Calculated properties

According to a mean-field microkinetic model on r2SCAN+rVV10//rev-vdW-DF2 (worse than guessing on published processes), thermal ALD of Ir on Ir(111) using Ir(CH2CHCH2)(CO)3 and H2O2 (doses: 10 Pa for 2 s then 100 Pa for 10 s, with 5 s purges) (remark: this model missed its lab check; the model has no sink for the precursor's carbon, so any that stays limits growth; self-limited growth, with solid C favoured) has a net Ir growth per cycle at 100 °C of 2.9 atoms/nm².